Computed values

When fluorite cadmium fluoride(110) (7.7 Å film) is calculated with GGA-PBE, the EA is 4.68 eV. In experiments on CdF2 (fluorite, Fm-3m), the electron affinity is 4 eV (single crystal, photoemission yield).
We ran PBE0@PBE on Li3 O6 Sb1 Zn2(010) (space group C2/m) (9.2 Å film) and found that its calculated band gap E_g is 4.82 eV.
We ran GGA-PBEsol on neutral interstitial N in Ga1 In1 N5 Sc3 (space group Cm) (30-atom cell, from the pure elements) and found that its E_f is 2.54 eV.
We ran GGA-PBEsol on a Br atom occupying a S lattice site (next to 3 Cd and 1 Zn) in Cd1 S2 Zn1 (space group P3m1) (1 in 18) and found that its lattice parameter a is 3.958 Å, its lattice parameter c is 6.605 Å, its ⟨d⟩ from the doped site to its 4 NNs is 2.733 Å and its relative change in volume per atom is 2.188 %.
When C3 Hf1 N2 Nb1 Zr3 (space group Imm2) is calculated with GGA-PBEsol, the formation enthalpy is -1.31 eV per atom.
We ran GGA-PBE on Cd1 Hg1 Mg1 Se4 Zn1 (space group Aem2) and found that its direction-averaged hole mass m_h (harmonic mean) is 0.189 m₀ and its excess enthalpy over a mechanical mixture of Pmm2 CdHgZn2Se4 and Pmm2 CdHgMg2Se4 is 0.709 meV atom⁻¹.
When Ga1 In1 S2 (space group R3m) is calculated with PBE+D3(BJ), the calculated widest band gap in the vicinity of the Fermi level is 0.942 eV and the calculated E_gap (HOMO-LUMO) is 0.942 eV.
We ran GGA-PBEsol on a neutral Cr antisite on the Nb site (site 2 of 2) in Cr1 Nb3 S6 (space group P6322) (40-atom cell, from the pure elements) and found that its E_f is 2.12 eV.
When La1 Se3 Y2 (space group Immm) is calculated with GGA-PBEsol, the density of states within about 0.4 eV of the Fermi energy is 0.525 states/eV per atom, the Drude plasma energy ħω_p averaged over directions is 5.476 eV, the directionally averaged resistivity–mean free path product is 12.11 10⁻¹⁶ Ω m² and the excess enthalpy over a mechanical mixture of Fm-3m LaSe and Fm-3m YSe is 10.09 meV atom⁻¹.
When Co2PBr (space group P-6m2) is calculated with GGA-PBEsol, the lowest zone-centre optic mode frequency (negative when imaginary) is 50.40 1/cm.
We ran SCAN on a neutral vacant Ti site in S6 Sn1 Ta1 Ti1 (space group P3m1) (36-atom cell, from the pure elements) (remark: doubtful: it includes the strain energy of another functional's geometry) and found that its E_f is 8.09 eV.
We ran PBE0@PBE on the (111) surface of Mg3P2 (space group Pn-3m) (13.9 Å film) and found that its EA is 2.29 eV.